Calculated properties

According to HSE06 on r²SCAN geometries, a Zn atom (bonded to 4 O at 1.89 to 1.98 Å) in low-density a-InGaZnO4 (ρ = 5.24 g/cm³) (pristine, quenched model 5) (remark: such values missed their lab check; a learned potential made the glass) has a ⁶⁷Zn quadrupolar coupling constant C_Q of 21.8 MHz.